r2SCAN meta-GGA gives substitutional boron on the niobium site (BNb) in rhombohedral LiNbO₃ in R3c, no. 161 a shortest B–O bond length, q = +4 of 1.38 Å, a Δr(B) from the lattice site, q = +4 of 1.49 Å, a shortest B–O bond length, q = +3 of 1.38 Å, a Δr(B) from the lattice site, q = +3 of 1.49 Å, a shortest B–O bond length, q = -2 of 1.40 Å and a Δr(B) from the lattice site, q = -2 of 0.98 Å.
r2SCAN meta-GGA predicts that substitutional boron on the zirconium site (BZr) in orthorhombic PbZrO₃ has a shortest B–O bond length, q = +1 of 1.39 Å, a Δr(B) from the lattice site, q = +1 of 1.17 Å, a shortest B–O bond length, q = -1 of 1.39 Å, a Δr(B) from the lattice site, q = -1 of 1.15 Å, a shortest B–O bond length, q = -5 of 1.37 Å and a Δr(B) from the lattice site, q = -5 of 1.32 Å.
DD-RSH-CAM gives B on Ta's site in Aurivillius-phase SrBi2Ta2O9 in Cmc21 (remark: this charge state isn't settled) a shortest B–O bond length, q = +1 of 1.41 Å, a Δr(B) from the lattice site, q = +1 of 1.01 Å, a shortest B–O bond length, q = -2 of 1.34 Å and a Δr(B) from the lattice site, q = -2 of 1.29 Å.
r2SCAN meta-GGA gives B on O's site in MgZnO2 in Pmc21 (an ordered alloy, on the 2a site with 2 Mg + 2 Zn neighbours at a mean 1.98 Å) a shortest B–O bond length, q = +5 of 1.40 Å, a Δr(B) from the lattice site, q = +5 of 2.10 Å, a shortest B–O bond length, q = +3 of 1.38 Å, a Δr(B) from the lattice site, q = +3 of 2.59 Å, a shortest B–O bond length, q = +2 of 1.38 Å and a Δr(B) from the lattice site, q = +2 of 2.37 Å.